Computed values

When an In atom (bonded to 6 O at 2.07 to 2.22 Å) in InGaZnO₄ in the amorphous state (defect-free, quenched sample 6) is calculated with LAK on r2SCAN geometries (remark: such values missed their lab check, which had only other elements; a learned potential made the glass), the C_Q (e²qQ/h) of ¹¹⁵In is 166 MHz. We ran RPBE//r2SCAN+rVV10 on the etch step (*N)SiF3 + HF(g) + NH3(g) → *NH + NH3(g) + SiF4(g) (HF breaking the last Si-N back bond, with NH3 as the proton's relay; once the site has reacted with 2 HF; the site also has a dative bond to *NH2) on amorphous Si₃N₄ surface terminated with 4.3 NH₂ and 4.3 NH per nm² (at the Si that starts bonded to F at 1.61, F at 1.61, F at 1.63, N at 1.73 and N at 2.15 Å, whose 1.73 Å bond breaks, 1.16 nm² cell) (remark: not checked against measurements; one patch of a glass that a learned potential made; one site of one small amorphous model; the surface is metastable, as it has a lower form) and found that its E(slab with both reactants co-adsorbed) − E(slab) − ΣE(isolated molecules) is -0.68 eV. We ran r2SCAN ΔSCF on r2SCAN+rVV10 geometries on a surface Si atom (bonded to 4 Ni and Si, and to Cl and Ta of the adsorbate; level with the adsorbate-free surface's top heavy atom) beside intact adsorbed TaCl5 on pristine NiSi(010) in the Pnma setting with b as the smallest lattice parameter (coverage 0.89 per nm²) (remark: its lab check passed, but had no case like this; the thin slab distorts; the surface is metastable, as it has a lower form; at best metastable, as a reacted form is lower) and found that its Si 2p3/2 core-electron binding energy (CEBE) from EF on a scale anchored to one measured line is 100.24 eV, its Si 2p3/2 relative binding energy (substrate line set to zero) is 0.67 eV, its initial-state contribution to the substrate-referenced silicon 2p3/2 binding-energy shift is 0.59 eV and its final-state term of ΔEB(Si 2p3/2) relative to the substrate peak is 0.08 eV. When gaseous HfCl3(NH2) (name: amidotrichlorohafnium) is calculated with CCSD(T)//ωB97X-D3(BJ) (remark: not checked against measurements), the vertical ionization energy is 10.50 eV, the adiabatic ionization potential is 9.85 eV, the vertical electron affinity EA_v is -0.09 eV, the adiabatic EA is 0.71 eV and the vertical detachment energy (VDE) of the anion is 2.11 eV. When gaseous CH2=CF (name: 1-fluorovinyl radical) is calculated with ωB97M-V//ωB97X-D3(BJ) (remark: not checked against measurements), the vertical electron affinity EA_v is 0.83 eV and the vertical detachment energy (VDE) of the anion is 2.26 eV. We ran ωB97M-V//ωB97X-D3(BJ) on the gas-phase dissociation BiPh⁻ → Bi⁻ + Ph (remark: not checked against measurements) and found that its dissociation energy at 0 K is 2.54 eV. We ran HSE06 on r2SCAN+rVV10 geometries on a slab model of the monoclinic Hf₀.₅Zr₀.₅O₂ (001) surface (P21/c, free-standing, 6 cation layers) (Hf and Zr in alternate planes, with 3 H2O taken up on each face per 27 Å² cell) (remark: not checked against measurements; some molecules are loosely bound and turn easily; sensitive to the arrangement of H) and found that its size of the vacuum-level shift from one face to the other is 0.24 eV and its ionization energy shift with respect to the bare film (referenced to the bulk band edge, average of both faces) is -1.84 eV. We ran ωB97X-D3(BJ) on gaseous MoOCl(OiPr)⁻ (doublet, anion of: chloro(isopropoxo)oxomolybdenum) and found that its Hirshfeld spin population on the Cl atom is 0.06 and its Hirshfeld spin population of the OiPr group is 0.05. When CH₃CH₂CH₂(ads) → CH₃CHCH₂(ads) + H(ads) on RhAl(110) with mixed Al/Rh termination is calculated with r2SCAN+rVV10//rev-vdW-DF2 (remark: not checked against measurements), the surface reaction energy ΔE, each adsorbate in its own cell is -0.52 eV. We ran hybrid DFT (HSE06) on Al substituting for Hf (Al_Hf) in monoclinic HfO₂ (net spin 2 μB at charge +1 and 1 μB at charge 0) (remark: the same atoms are lower as another defect; such energies were too low in their lab check) and found that its vertical emission energy for recombination of a conduction band electron with the defect in charge state +1 is 4.06 eV. We ran harmonic transition-state theory on optB88-vdW//rev-vdW-DF2 on the decomposition of surface-bound CH₂CHCHC to surface-bound CHCHCHC and hydrogen adatom on W(110) (remark: the same calculation in rev-vdW-DF2 missed its lab check on barriers) and found that its log10 of the forward rate constant in s⁻¹ at 200 °C is 11.2, its log10 of the forward rate constant in s⁻¹ at 300 °C is 11.6, its log10 of the forward rate constant in s⁻¹ at 400 °C is 11.9 and its log10 of the backward rate constant in site⁻¹ s⁻¹ at 300 °C and unit coverages is 3.9. When SiH on the Si-terminated PtSi(011) surface (axes b < a < c) is calculated with rev-vdW-DF2, the net atoms-in-molecules (AIM) charge of the adsorbate is 0.57 e, the adsorption-induced work function change at a coverage of one adsorbate per 1.58 nm² is -0.12 eV and the highest harmonic vibrational frequency of the adsorbate is 2068 cm⁻¹. When gaseous Mo(CH3NCH2)(N(CH3)2)3 is calculated with ωB97M-V//ωB97X-D3(BJ), the ground-state spin multiplicity is 2. When the reaction Si-H* + SiMe3(NMe2) → Si-SiMe3* + HNMe2 (SiMe3(NMe2) = (dimethylamino)trimethylsilane) on H-terminated Si(110) (one H per top-layer Si atom) (1.25 nm² cell) is calculated with ωB97M-V//r2SCAN+rVV10 with a CCSD(T) cluster correction (remark: not checked against measurements), the E(adsorbed products) − E(separated reactants) is -0.03 eV, the E(separated products) − E(separated reactants) is 0.33 eV and the by-product desorption energy is 0.37 eV. When MoF6 adsorbed on a full inhibitor layer of bis(dimethylamino)dimethylsilane (bound by SiMe2(NMe2)2 + H* → SiC4H12N* + C2H7N; 1.8 per nm²), less one molecule per cell, on amorphous Al₂O₃ with 7.2 OH/nm² (1.11 nm² cell) is calculated with transition-state theory on r2SCAN+rVV10 (remark: not checked against measurements; one patch of a glass that a learned potential made; the slab has a lower form; with estimated vibrations), the activation energy for molecular desorption from the Arrhenius equation at 400 °C is 1.21 eV, the log10 of the desorption prefactor of the molecularly adsorbed species in s⁻¹ at 400 °C is 18.0, the 250 °C rate constant for desorption as the intact molecule, as log10(k/s⁻¹) is 6.3, the 400 °C rate constant for desorption as the intact molecule, as log10(k/s⁻¹) is 8.9 and the 550 °C rate constant for desorption as the intact molecule, as log10(k/s⁻¹) is 10.6. When Mg/Si co-substituted wurtzite AlN with cation-site fractions of 8.33% Mg and 8.33% Si ((0001) film at -2% biaxial strain, one quasi-random Al40Mg4Si4N48 cell) is calculated with r2SCAN+rVV10, the mean net Bader charge of Al is 2.50 e, the mean net Bader charge of Mg is 1.69 e, the mean net Bader charge of Si is 3.16 e and the mean net Bader charge of N is -2.49 e. When an O atom (bonded to 3 Ga; 3.87 Å from the defect) at an O vacancy holding two H (charge +2; as one H on metal and a hydroxyl; the missing O was bonded to 1 Ga and 3 Zn; nearest metals Zn at 1.8 Å, Zn at 1.9 Å, Zn at 2.1 Å, Ga at 2.4 Å and In at 3.4 Å) in In-Ga-Zn oxide (amorphous, 1:2:1 metal atomic ratio) is calculated with HSE06 on r2SCAN geometries (remark: such values missed their lab check; a learned potential made the glass), the ¹⁷O NMR quadrupolar coupling parameter C_Q is 6.44 MHz. We ran r2SCAN+rVV10 on the reaction C5H13O2Si* + H* → C3H8 + C2H6O2Si* at a full inhibitor layer of trimethoxy(propyl)silane (bound by Si(nPr)(OMe)3 + H* → SiC5H13O2* + CH4O; 1.8 per nm²) on TiN(111), with a full layer of O in the places of the next N, and H on one O in three (1.62 nm² cell) and found that its qB(reacting O, TS) from Bader charge analysis is -1.27 e, its qB(reacting H, TS) from Bader charge analysis is 0.32 e, its qB(reacting Si, TS) from Bader charge analysis is 3.23 e and its qB(reacting C, TS) from Bader charge analysis is -0.58 e. When a neutral Fe atom interacting with a neutral I atom in vacuum (lowest electronic state found, relative to the separate atoms) is calculated with scalar-relativistic r2SCAN (remark: not checked against measurements), the interatomic potential at 0.3 Å is 8572.3 eV, the interatomic potential at 0.35 Å is 5793.4 eV, the interatomic potential at 0.4 Å is 4058.4 eV, the interatomic potential at 0.45 Å is 2920.7 eV, the interatomic potential at 0.5 Å is 2097.3 eV and the interatomic potential at 0.6 Å is 1124.7 eV. We ran B2GP-PLYP-D3(BJ)//ωB97X-D3(BJ) on gaseous BF(OH2) (name: aquafluoroboron) (remark: not checked against measurements) and found that its anion vertical detachment energy (anion consists of loosely bound fragments) is 1.26 eV. When an O atom (bonded to 3 In; 3.08 Å from the defect) at interstitial H (charge -1; as a hydroxyl; nearest metals Zn at 2.5 Å, Zn at 2.6 Å, Ga at 2.7 Å, In at 2.8 Å and Ga at 3.0 Å) in amorphous In-Ga-Zn oxide (In:Ga:Zn = 2:1:1) is calculated with DFT (r2SCAN) (remark: such values missed their lab check; a learned potential made the glass; the structure isn't a minimum in HSE06; metals trap two of the electrons, and in HSE06 such forms are almost never as stable as charge +1; includes a lasting rearrangement of the glass; the sign means little, as η is near 1), the ¹⁷O NMR quadrupolar coupling parameter C_Q is -4.01 MHz and the quadrupolar asymmetry parameter ηQ is 0.99. When oxygen vacancy (V_O) close to the interface between amorphous SiO₂ and amorphous InGaZnO₄ (2.2 Å into the amorphous InGaZnO4 from interface 2, total charge +1, reaction: H in the O vacancy → the vacancy + H on a nearby anion) is calculated with r2SCAN + transition-state theory with a kT/h prefactor (remark: one path at one site in one model; the products have a lower arrangement; not checked against measurements), the log10 of the ZPE-corrected reverse rate constant in s⁻¹ at 125 °C is 1.7 and the log10 of the ZPE-corrected reverse rate constant in s⁻¹ at 400 °C is 6.5. We ran B2GP-PLYP-D3(BJ)//ωB97X-D3(BJ) on the gas-phase dissociation InCl(NH2)2 → InCl(NH2) + NH2 (remark: not checked against measurements) and found that its D_0 is 2.95 eV. When AlH(CH₃)₂Cl* + TiCl₃* → Al(CH₃)₂Cl* + TiHCl₃* on Al₃Ti(110) (Al termination) is calculated with harmonic transition-state theory on rev-vdW-DF2 (remark: this method missed its lab check on barriers; an adsorbate has partly split; further bonds break past the saddle), the log10 of the backward rate constant in site⁻¹ s⁻¹ at 300 °C and unit coverages is 5.3. We ran PBE0-D3(BJ)//ωB97X-D3(BJ) on the gas-phase dissociation SeCl(NH2) → SeCl + NH2 (remark: not checked against measurements) and found that its D_0 is 2.58 eV. When an O atom (bonded to 4 Zn; 3.98 Å from the defect) at an O vacancy (charge +2; the missing O was bonded to 1 In and 4 Zn; nearest metals Zn at 2.0 Å, Zn at 2.0 Å, In at 2.3 Å, Zn at 2.8 Å and Zn at 2.9 Å) in non-crystalline In-Zn oxide of metal composition In:Zn = 1:3 is calculated with DFT (r2SCAN) (remark: such values missed their lab check; a learned potential made the glass), the ¹⁷O NMR quadrupolar coupling parameter C_Q is -3.76 MHz and the quadrupolar asymmetry parameter ηQ is 0.22. When YPd₂O₄ (I4₁/a, #88) (r2SCAN structure) is calculated with LAK + Boltzmann transport with a constant relaxation time (remark: the same calculation in r2SCAN missed its lab check on Hall coefficients for a constant mean free path; the mean Hall coefficient's sign depends on the scattering that is assumed; so anisotropic that a polycrystal's value can lie far from the mean; numerically unsure, as it hardly conducts in one direction), the ordinary Hall coefficient for B ∥ a and ωcτ ≪ 1 at 295 K (RH < 0 for electrons) is -3.26 ×10⁻¹⁰ m³/C, the low-field ordinary RH (295 K, H ∥ c) is 0.669 ×10⁻¹⁰ m³/C and the low-field ordinary Hall constant at 295 K, averaged over field directions (positive if hole-like) is -1.95 ×10⁻¹⁰ m³/C. When magnesium-doped cubic rocksalt Al₀.₆₇Sc₀.₃₃N (18.8% of cation sites) with a compensating nitrogen deficiency of 6.25% of the N sites (stress-free, one quasi-random Al23Sc16Mg9N45 cell) is calculated with DFT (r2SCAN) (remark: the same calculation in r2SCAN+rVV10 missed its lab check), the energy referenced to the wurtzite polymorph is -24.6 meV per formula unit. We ran RPBE on rescaled r2SCAN geometries on a freestanding 0.43-nm-thick (100)-oriented thin film of Mo₂N (I4₁/amd, #141) (2 atomic layers) and found that its DOS at EF is 1.03 states/(eV atom). When the aqueous reaction Si(CH3)3(OSiH3) + NH2OH → Si(CH3)3(ONH2) + SiH3(OH) (undissociated molecules at 1 mol/L in pure water, no explicit solvent) is calculated with r2SCAN-D4/SMD//B3LYP-D4 (remark: checked against only a few measurements), the ΔG_rxn at 25 °C is 17.5 kJ/mol. When gaseous Mo(allyl)(CO)2 (name: (allyl)dicarbonylmolybdenum) is calculated with PBE0-D3(BJ)//ωB97X-D3(BJ) (remark: not checked against measurements; a ground state's spin is unsure), the vertical ionization energy is 7.27 eV, the adiabatic ionization potential is 6.71 eV, the vertical electron affinity EA_v is 1.45 eV and the adiabatic EA is 1.79 eV. When a neutral H atom interacting with a neutral V atom in vacuum (lowest electronic state found, head-on collision, by centre-of-mass energy) is calculated with scalar-relativistic MP2 (remark: not checked against measurements), the closest-approach distance at 1000 eV is 0.1443 Å and the closest-approach distance at 3000 eV is 0.0697 Å.